DFT results

Q: What does r²SCAN with HSE06 band edges give for Gd_La in La4Si2O7Se3 (I4_1/amd) (Wyckoff site 16g, x = 0.17, y = 0.42, z = 0.88, growth conditions minimizing the defect's E_form)?
A: The midgap formation energy is 0.13 eV.

Q: What does r²SCAN with HSE06 band edges give for a vanadium-on-Zn antisite in Zn4V2O9 (P2_1) (under growth conditions most conducive to the defect, on the 2a site at (0.28, 0.7, 0.39))?
A: The midgap formation energy is -0.39 eV.

Task: estimate the r²SCAN with HSE06 band edges result for V on La's site in BaLa2O4 (Fd-3m) (in the growth that favours it most) (remark: further charges may be stable).
Answer: midgap formation energy 0.80 eV

Q: What does r²SCAN with HSE06 band edges give for Cl_O in ecandrewsite (ZnTiO3) (in the growth limit that most favours this defect) (remark: further charges may be stable)?
A: The midgap formation energy is 1.04 eV.

Q: What does r²SCAN with HSE06 band edges give for Cr_Ti in SrTiN2 (P4/nmm) (in the growth limit that most favours this defect) (remark: further charges may be stable)?
A: The midgap formation energy is 0.13 eV.

Task: estimate the r²SCAN with HSE06 band edges result for Li_i in open-framework Si (Si24) (in the growth limit that most favours this defect).
Answer: midgap formation energy 0.07 eV

Task: estimate the r²SCAN with HSE06 band edges result for Mn on Sc's site in SrSc2S4 (Pnma) (site 4c at 0.08 0.25 0.9, in the growth that favours it most).
Answer: midgap formation energy 0.44 eV

Task: estimate the r²SCAN with HSE06 band edges result for Mo on V's site in SrSnV2O8 (C2/c) (in the growth that favours it most).
Answer: midgap formation energy 0.24 eV